Relaxed structures from a DFT study of the aqueous cleavage of the Al-O bond of AlF2(H2O)-OAl(OH)2(H2O) (a cluster model of Al2O3) by F⁻; 3 further explicit waters

They can include metastable forms and fragments. Learned potentials proposed many of the starting structures.

The products' complex (2 Al, 3 F, 12 H and 8 O atoms, charge -1, singlet), relaxed in B3LYP-D4 in a continuum of water:
25
pbc="F F F"
O -0.334 0.446 -2.862
Al 2.08 0.208 0.184
O 3.755 0.672 -0.023
O 1.63 -1.412 -0.369
O 1.09 1.373 -0.74
Al -2.256 -0.561 0.514
O -0.862 -0.953 1.889
F -3.246 0.253 1.75
F -3.342 -0.194 -0.844
F -2.862 -2.201 0.831
O -0.982 -1.243 -0.828
O -1.344 1.209 0.303
O 1.509 0.129 1.861
H -1.005 1.109 -3.085
H 4.425 0.192 0.482
H 1.999 -1.712 -1.211
H 1.398 2.288 -0.792
H -0.722 -1.901 2.037
H 0.052 -0.517 1.892
H -0.922 -0.685 -1.644
H -0.022 -1.389 -0.577
H -1.383 1.763 1.098
H -0.42 1.307 -0.078
H 1.527 0.942 2.385
H 0.237 0.877 -2.176

The reactants' complex (2 Al, 3 F, 12 H and 8 O atoms, charge -1, singlet), relaxed in B3LYP-D4 in a continuum of water:
25
pbc="F F F"
O 0.119 -1.296 -1.492
Al 1.085 0.171 -1.344
O 2.66 0.093 -2.096
O 0.155 1.522 -2.214
O 1.176 0.662 0.309
Al 0.234 1.656 1.341
O -1.546 1.486 0.972
F 0.544 3.323 1.162
F 0.372 1.238 2.985
F -2.042 2.042 -1.382
O 1.991 -1.446 1.826
O -2.432 -0.853 1.669
O -0.45 -2.479 0.858
H 0.165 -1.811 -2.309
H 2.749 -0.396 -2.925
H -0.834 1.767 -1.889
H 0.187 1.566 -3.182
H -1.816 1.714 0.001
H -1.951 0.585 1.213
H 2.712 -1.895 1.36
H 1.771 -0.656 1.263
H -1.714 -1.49 1.386
H -3.232 -1.142 1.203
H 0.374 -2.242 1.339
H -0.279 -2.118 -0.052

The reactants' complex (2 Al, 3 F, 12 H and 8 O atoms, charge -1, singlet), relaxed in B3LYP-D4 in a continuum of water:
25
pbc="F F F"
O -1.177 1.821 -1.792
Al 0.202 0.709 -1.837
O 2.484 0.339 1.015
O 1.695 1.478 -1.303
O -0.163 -0.48 -0.537
Al -1.319 -0.582 0.994
O 0.002 0.63 1.86
F -2.217 -0.497 2.516
F -2.428 -1.706 0.201
F 1.782 -2.096 0.24
O 0.285 -0.016 -3.427
O -0.225 -2.085 1.677
O -2.307 0.976 0.344
H -1.747 1.871 -2.572
H 2.373 -0.613 0.765
H 2.241 1.952 -1.943
H 0.593 -1.109 -0.407
H -0.037 0.629 2.828
H 0.973 0.546 1.596
H 1.072 -0.53 -3.652
H 2.332 0.816 0.158
H -0.694 -2.934 1.644
H 0.649 -2.209 1.155
H -1.954 1.398 -0.514
H -2.414 1.691 0.99

A reactant or product on its own (2 Al, 2 F, 6 H and 5 O atoms, singlet), relaxed in B3LYP-D4 in a continuum of water:
15
pbc="F F F"
O -0.703 1.387 0.141
Al -0.119 0.015 1.097
O -1.117 -0.243 2.49
O 1.559 0.487 1.824
O 0.26 -1.232 -0.017
Al 0.074 -1.307 -1.714
O -0.808 0.275 -2.112
F -0.914 -2.566 -2.285
F 1.507 -1.306 -2.629
H -1.358 2.006 0.491
H -0.885 -0.947 3.11
H 2.336 0.597 1.248
H 1.627 1.146 2.538
H -0.612 0.796 -2.907
H -0.845 0.893 -1.275
